* sphalerite-structure GaN:(Li,Si) with 4.17 at.% Li and 8.33 at.% Si relative to all cations, σ = 0, single SQS configuration, Ga42Si4Li2N48: PBEsol (remark: not checked against measurements) unit-cell parameter a 4.472 Å
* polar orthorhombic (Pca21) Hf0.5Zr0.5O2 with Si on 3.12% of the cation sites and Ce on 3.12% of the cation sites, stress-free, one quasi-random Hf15Zr15SiCeO64 cell: HSE06 (remark: not checked against measurements) unit-cell parameter a 5.257 Å, b 5.042 Å, lattice parameter c 5.083 Å
* polar orthorhombic (Pca21) HfO2 with Mg on 6.25% of the cation sites and Nb on 12.5% of the cation sites, stress-free, one quasi-random Hf26Nb4Mg2O64 cell: r²SCAN+rVV10 (remark: not checked against measurements) unit-cell parameter a 5.220 Å, b 4.990 Å, lattice parameter c 5.028 Å
* 8-formula-unit BaTiO3 perovskite supercell with 3 Y substituted for Ba and 3 Al for Ti, P1, one SQS, σ_ij = 0, pseudocubic frame with a ≤ b ≤ c: r²SCAN+rVV10 (remark: not checked against measurements) cell parameter a 3.877 Å, lattice constant b 3.892 Å, c 3.904 Å, V_f.u. 58.91 Å^3
* cation-codoped polar orthorhombic HfO2 containing Sc (6.25% of cation sites) and Mo (3.12% of cation sites), σ = 0, single SQS configuration, Hf29Sc2MoO64: HSE06 (remark: not checked against measurements) unit-cell parameter a 5.249 Å, b 5.024 Å, lattice parameter c 5.057 Å
* AlN in the flat-layer P6_3/mmc-type hexagonal structure (planarity imposed), with Li on 12.5% and P on 12.5% of cation sites, σ = 0, single SQS configuration, Al36Li6P6N48: PBEsol (remark: not checked against measurements) unit-cell parameter a 3.301 Å, lattice parameter c 4.100 Å
* wurtzite-structure ZnO with 25% of its cation sites occupied by Ca, (0001) growth plane, +2% biaxial strain, disorder represented by a single quasi-random Zn36Ca12O48 supercell: r²SCAN+rVV10 (remark: not checked against measurements) unit-cell parameter a 3.438 Å, lattice parameter c 5.049 Å
* layered hexagonal (held flat) AlN with Zn on 8.33% of the cation sites and Zr on 8.33% of the cation sites, clamped to the wurtzite phase's (0001) plane at -2% biaxial strain, one quasi-random Al40Zn4Zr4N48 cell: r²SCAN+rVV10 (remark: not checked against measurements) unit-cell parameter a 3.101 Å, lattice parameter c 4.688 Å
* (001)-oriented rock-salt MgO/ZnO superlattice, 1/1 periodicity in cation planes, stress-free P4/mmm structure, pseudocubic frame with a ≤ b: r²SCAN+rVV10 (remark: not checked against measurements) cell parameter a 4.229 Å, lattice constant b 4.229 Å, c 4.222 Å, V_f.u. 18.88 Å^3
* layered hexagonal (held flat) GaN with Zn on 4.17% of the cation sites and Sn on 4.17% of the cation sites, stress-free, one quasi-random Ga44Zn2Sn2N48 cell: r2SCAN (remark: not checked against measurements) unit-cell parameter a 3.317 Å, lattice parameter c 4.777 Å
* perovskite KTaO3 with 6 K replaced by Na in a supercell of 8 formula units, 1 SQS cell, unstressed, sp. gr. P42mc, a_pc ≤ b_pc ≤ c_pc: LDA (remark: not checked against measurements) cell parameter a 3.879 Å, lattice constant b 3.888 Å, c 3.888 Å, V_f.u. 58.62 Å^3
* anatase TiO2 with 1 Zn for Ti and 2 F for O in 16 formula units, lowest arrangement found, stress-free, space group P-4m2, the ideal anatase cell's axes a ≤ b: PBEsol (remark: not checked against measurements) cell parameter a 3.784 Å, lattice constant b 3.784 Å, c 9.563 Å, V_f.u. 34.23 Å^3
* AlN in the flat-layer P6_3/mmc-type hexagonal structure (planarity imposed), with Zn on 16.7% and Ti on 16.7% of cation sites, in-plane lattice fixed to that of wurtzite (0001) at -2% biaxial strain, one Al32Zn8Ti8N48 special quasirandom structure: r2SCAN (remark: not checked against measurements) unit-cell parameter a 3.105 Å, lattice parameter c 4.671 Å
* layered hexagonal phase of ZnO with a cadmium cation fraction of 8.33%, constrained to stay flat, in-plane lattice fixed to that of wurtzite (0001) at -3% biaxial strain, one Zn44Cd4O48 special quasirandom structure: PBEsol (remark: not checked against measurements) unit-cell parameter a 3.162 Å, lattice parameter c 5.731 Å
* wurtzite-structure GaN containing 8.33 at.% lithium and 16.7 at.% titanium relative to total cations, σ = 0, single SQS configuration, Ga36Ti8Li4N48: HSE06 (remark: not checked against measurements) unit-cell parameter a 3.212 Å, lattice parameter c 5.155 Å
* NaCl-type CaO with 2 Be substituted for Ca per 16 formula units, 1 SQS cell, unstressed, sp. gr. P-1, a_pc ≤ b_pc ≤ c_pc: LDA (remark: not checked against measurements) cell parameter a 4.670 Å, lattice constant b 4.676 Å, c 4.689 Å, V_f.u. 25.58 Å^3, greatest deviation of any interaxial angle from 90° 1.9 deg